DFT results

antifluorite Mg2Sn (Fm-3m) | r2SCAN+rVV10 | mass per unit volume: 3.63 g/cm3 | energy relative to competing phases: -56 meV atom⁻¹ | cohesion energy: 2.63 eV per atom; vs observed: density 3.59 g/cm³ (300 K, X-ray)
Pt2B (P63/mmc) | r2SCAN meta-GGA | mass per unit volume: 17.36 g/cm3 | cohesion energy: 6.04 eV per atom | DOS(EF): 0.602 per eV per atom
Ir5V2Ta3Ge5 (I-4m2) | r2SCAN meta-GGA | mass per unit volume: 12.65 g/cm3 | energy relative to competing phases: 11 meV atom⁻¹ | cohesion energy: 6.52 eV per atom
Al3NiSc3Ge2 (P-62m) | r2SCAN meta-GGA | mass per unit volume: 4.59 g/cm3 | energy relative to competing phases: -40 meV atom⁻¹ | DOS(EF): 0.44 per eV per atom
CoYB4 (Pbam) | r2SCAN meta-GGA | mass per unit volume: 5.56 g/cm3 | energy relative to competing phases: -14 meV atom⁻¹ | cohesion energy: 6.20 eV per atom | DOS(EF): 0.06 per eV per atom
Bi3Li4 (Pmmm) | vdW-DF3-opt2 | mass per unit volume: 6.91 g/cm3 | energy relative to competing phases: 28 meV atom⁻¹ | DOS(EF): 0.30 per eV per atom
Al2O3 (P-3m1) | r2SCAN meta-GGA | mass per unit volume: 3.34 g/cm3 | energy relative to competing phases: 60 meV atom⁻¹ | cohesion energy: 6.39 eV per atom; vs observed: Al2O3 (phase not stated): density 3.97 g/cm³ (298 K, fiber), cohesive energy 3076 kJ/mol (298 K, standard enthalpy of atomisation)
SnLiS (C2/m) | r2SCAN meta-GGA | mass per unit volume: 3.41 g/cm3 | energy relative to competing phases: 91 meV atom⁻¹ | cohesion energy: 3.42 eV per atom
Co2NiCaO6 (Pnma) | r2SCAN+rVV10 | mass per unit volume: 5.46 g/cm3 | energy relative to competing phases: 38 meV atom⁻¹ | cohesion energy: 5.12 eV per atom
TiFeBiBaO6 (Pmc21) | r2SCAN+U | mass per unit volume: 6.96 g/cm3 | energy relative to competing phases: 21 meV atom⁻¹
Ni2K3SbO6 (P6322) | r2SCAN+U | mass per unit volume: 4.90 g/cm3 | energy relative to competing phases: 9 meV atom⁻¹
PdPt3In4 (R3) | r2SCAN+rVV10 | mass per unit volume: 13.51 g/cm3 | energy relative to competing phases: 41 meV atom⁻¹ | cohesion energy: 4.73 eV per atom | DOS(EF): 0.271 per eV per atom
ThRu4As10P2 (Pmmm) | r2SCAN meta-GGA | mass per unit volume: 7.94 g/cm3 | energy relative to competing phases: 18 meV atom⁻¹ | cohesion energy: 4.49 eV per atom
Nb2Ta2SnTi3Al4O24 (Pm) | r2SCAN meta-GGA | mass per unit volume: 5.74 g/cm3 | energy relative to competing phases: 35 meV atom⁻¹
K3AuO (Pm-3m) | r2SCAN meta-GGA | mass per unit volume: 3.85 g/cm3 | cohesion energy: 2.59 eV per atom
SnZn2S2Cl4 (P-4m2) | r2SCAN+rVV10 | mass per unit volume: 3.42 g/cm3 | energy relative to competing phases: 41 meV atom⁻¹ | cohesion energy: 3.11 eV per atom
LiCl (F-43m) | r2SCAN meta-GGA | mass per unit volume: 1.72 g/cm3 | energy relative to competing phases: 6 meV atom⁻¹ | cohesion energy: 3.50 eV per atom; vs observed: LiCl (NaCl structure, Fm-3m): cohesive energy 3.56 eV per atom; LiCl (phase not stated): density 2.1244 g/cm³ (100 K)
RuFeTiSi (F-43m) | r2SCAN meta-GGA | mass per unit volume: 7.84 g/cm3 | energy relative to competing phases: 39 meV atom⁻¹ | cohesion energy: 5.79 eV per atom
AgRe2B3 (P-3m1) | r2SCAN+rVV10 | mass per unit volume: 12.99 g/cm3 | energy relative to competing phases: 190 meV atom⁻¹ | cohesion energy: 6.51 eV per atom | DOS(EF): 0.38 per eV per atom
Cs3NaRe2N6 (Cc) | r2SCAN meta-GGA | mass per unit volume: 5.32 g/cm3 | energy relative to competing phases: 40 meV atom⁻¹ | cohesion energy: 4.34 eV per atom
NiCo6Mn (Fm-3m) | r2SCAN meta-GGA | mass per unit volume: 8.63 g/cm3 | energy relative to competing phases: 87 meV atom⁻¹ | cohesion energy: 4.50 eV per atom | DOS(EF): 0.48 per eV per atom
Al6Be6C3Se5S4 (P-4m2) | r2SCAN meta-GGA | mass per unit volume: 3.38 g/cm3 | energy relative to competing phases: 38 meV atom⁻¹ | cohesion energy: 4.63 eV per atom
M-YTaO4 (C2/c) | r2SCAN meta-GGA | mass per unit volume: 7.54 g/cm3 | energy relative to competing phases: -62 meV atom⁻¹ | cohesion energy: 7.47 eV per atom; vs observed: YTaO4 (phase not stated): density 7.5 g/cm³ (Nb-activated phosphor)
RbAgAu4 (Cmmm) | r2SCAN meta-GGA | mass per unit volume: 12.27 g/cm3 | energy relative to competing phases: 15 meV atom⁻¹ | cohesion energy: 3.06 eV per atom | DOS(EF): 0.23 per eV per atom
BaBe(CN2)2 (Pnma) | r2SCAN+rVV10 | mass per unit volume: 3.44 g/cm3 | cohesion energy: 5.90 eV per atom
TaHf2O2N3 (Cmcm) | r2SCAN meta-GGA | mass per unit volume: 9.43 g/cm3 | energy relative to competing phases: 11 meV atom⁻¹ | cohesion energy: 7.50 eV per atom
ScOBr (Pmmn) | r2SCAN+rVV10 | mass per unit volume: 3.87 g/cm3 | energy relative to competing phases: -35 meV atom⁻¹ | cohesion energy: 5.93 eV per atom
MgLa3Sb5 (P63/mcm) | r2SCAN meta-GGA | mass per unit volume: 6.75 g/cm3 | energy relative to competing phases: 82 meV atom⁻¹ | cohesion energy: 3.97 eV per atom | DOS(EF): 0.60 per eV per atom
Au (I-43d) | r2SCAN meta-GGA | mass per unit volume: 18.37 g/cm3 | energy relative to competing phases: 24 meV atom⁻¹ | cohesion energy: 3.40 eV per atom | DOS(EF): 0.35 per eV per atom; vs observed: Au (Fm-3m): density 19.3 g/cm³ (pure), cohesive energy 368.2 kJ/mol (heat of sublimation)
PdSi64 (P-43m) | r2SCAN meta-GGA | mass per unit volume: 2.43 g/cm3 | energy relative to competing phases: 27 meV atom⁻¹ | cohesion energy: 4.65 eV per atom
GaGeAs (Pmn21) | r2SCAN+rVV10 | mass per unit volume: 5.32 g/cm3 | energy relative to competing phases: 26 meV atom⁻¹ | cohesion energy: 3.65 eV per atom
AlAu3 (Pm-3m) | r2SCAN meta-GGA | mass per unit volume: 15.27 g/cm3 | energy relative to competing phases: 89 meV atom⁻¹ | cohesion energy: 3.63 eV per atom | DOS(EF): 0.29 per eV per atom